{"formula": "reaction Zr(CH3CH(CH2)CH3)Cp2Cl* → ZrCp2Cl* + CH3CH(CH2)CH3* on Al-terminated D023-ZrAl3(110)", "xc": "optB88-vdW//rev-vdW-DF2", "remark": "this method puts whole depositions too far uphill", "surface reaction energy ΔE, each adsorbate in its own cell [eV]": -0.72}
{"formula": "RhO* + * → Rh* + O* on Rh(100), with * a surface site", "xc": "optB88-vdW//rev-vdW-DF2", "remark": "this method puts whole depositions too far uphill", "surface reaction energy ΔE, each adsorbate in its own cell [eV]": -0.14}
{"formula": "CH3OH* → CH2OH* + H* on Ir(100)", "xc": "rev-vdW-DF2", "remark": "not checked against measurements", "surface reaction energy ΔE, each adsorbate in its own cell [eV]": -0.49}
{"formula": "the reaction HCHO* → CH2* + O* on Ru(0001) precovered with 1.3 cod per nm²", "case": "1.59 nm² cell, cod: 1,5-cyclooctadiene", "xc": "optB88-vdW//rev-vdW-DF2", "remark": "not checked against measurements", "surface reaction energy ΔE, each adsorbate in its own cell [eV]": -1.00}
{"formula": "CNH2* → CNH* + H* on Al/Cu-terminated θ-CuAl2(101)", "xc": "rev-vdW-DF2", "remark": "not checked against measurements", "surface reaction energy ΔE, each adsorbate in its own cell [eV]": -0.12}
{"formula": "reaction HCl* → Cl* + H* on Ni-terminated δ-Ni2Si(100) (axes b < a < c) precovered with 2.9 PF3 per nm²", "case": "1.05 nm² surface supercell", "xc": "RPBE//rev-vdW-DF2", "remark": "not checked against measurements", "surface reaction energy ΔE, each adsorbate in its own cell [eV]": -1.01}
{"formula": "reaction MoCp2Cl* + AlH3Cl* → MoHCp2Cl* + AlH2Cl* on Mo(110)", "xc": "rev-vdW-DF2", "remark": "this method puts whole depositions too far uphill; an adsorbate's ring lies on the surface, and has nearly left its metal; a bond is so stretched that an adsorbate may be little more than its pieces", "surface reaction energy ΔE, each adsorbate in its own cell [eV]": -0.50}
{"formula": "the reaction Hf(NH2)CpCl* → Hf(HCl)Cp(NH)* on Hf/N-terminated HfN(100)", "xc": "rev-vdW-DF2", "remark": "this method puts whole depositions too far uphill", "surface reaction energy ΔE, each adsorbate in its own cell [eV]": 3.16}
{"formula": "bond scission in SiH3N(CH3)2* yielding SiH2N(CH3)2* + H* on TiSi2(111) (Strukturbericht C54, Si-terminated, 8.8 preadsorbed Si* per nm²)", "case": "1.36 nm² surface supercell", "xc": "rev-vdW-DF2", "remark": "not checked against measurements", "surface reaction energy ΔE, each adsorbate in its own cell [eV]": -0.24}
{"formula": "dissociation of adsorbed CHOH into HCO* and H* on Al-terminated Ni2Al3(10-11)", "xc": "RPBE//rev-vdW-DF2", "remark": "not checked against measurements", "surface reaction energy ΔE, each adsorbate in its own cell [eV]": -1.31}
{"formula": "non-crystalline As2Se3", "case": "reaction As-Se + H2 → As-H + H-Se of one molecule with one As-Se bond, single 2.67 Å bond picked for low TS energy, attacked As 3-fold coordinated by Se, leaving Se 2-fold coordinated by As, bond angle at that Se 108°", "xc": "PBE0-D3(BJ) on r2SCAN+rVV10 geometries", "remark": "the same calculation in r2SCAN+rVV10 missed its lab check on reaction energies; a learned potential made the glass", "ΔrE relative to the infinitely separated molecule and glass, negative if exoergic [eV]": 0.40}
{"formula": "non-crystalline Hf2Si2O5N2", "case": "reaction Si-N + H2 → Si-H + H-N of one molecule with one Si-N bond, at one 1.68 Å bond picked as typical, with the attacked Si bonded to 2 O and 2 N, and the leaving N to 2 Si and 1 Hf at angles of 126° and 134° to the bond", "xc": "r2SCAN on r2SCAN+rVV10 geometries", "remark": "the same calculation in r2SCAN+rVV10 missed its lab check on reaction energies; a learned potential made the glass; the search is unsure in glasses with a metal; the attacked bond doesn't fully break", "ΔrE relative to the infinitely separated molecule and glass, negative if exoergic [eV]": 1.53}
{"formula": "hydroxylated α-cristobalite SiO2(101) (single silanols, 4.9 OH/nm²)", "case": "reaction O-TaCl3(OH)* + H2O → O-TaCl2(OH)2* + HCl (co-reactant's ligand exchange; following O-H* + TaCl5 → O-TaCl4* + HCl and then O-TaCl4* + H2O → O-TaCl3(OH)* + HCl; the grafted Ta is bonded to one O and one OH of the surface), 1.63 nm² surface cell", "xc": "HSE06-D3(BJ)//r2SCAN+rVV10 with a ωB97M-V cluster correction", "remark": "not checked against measurements", "final-state energy with the by-product desorbed, referenced to the isolated reactants [eV]": 0.09, "E(adsorbed products before desorption) − E(separated reactants) [eV]": -0.32, "energy cost of releasing the product molecule from the surface into the gas phase [eV]": 0.41}
{"formula": "reaction AlI* + H* → Al* + HI* on Al/Cu-terminated η2-CuAl(001) (axes b < c < a)", "xc": "rev-vdW-DF2", "remark": "this method puts whole depositions too far uphill", "surface reaction energy ΔE, each adsorbate in its own cell [eV]": 1.59}
{"formula": "LiF(100) surface", "case": "ligand transfer F* + Ga(CH3)3 → CH3* + GaF(CH3)2, which hands CH3 to a top Li atom (originally bonded to 5 F), surface unit cell of 1.18 nm²", "xc": "ωB97M-V//r2SCAN+rVV10", "remark": "not checked against measurements; the ligand ends on another atom", "energy change of reaction, separated reactants to products after desorption [eV]": 2.24}
{"formula": "Si(111), with one Cl on each top Si atom", "case": "etch step F(g) → F (on the site's own Si), with none of the surface's bonds parted (the first reaction of F• near the Si-Si back bond of (*Si)3SiCl), 1.15 nm² cell", "xc": "RPBE//r2SCAN+rVV10", "remark": "not checked against measurements; its electronic state is in doubt", "reaction energy from the separated reactants to the product [eV]": -2.50}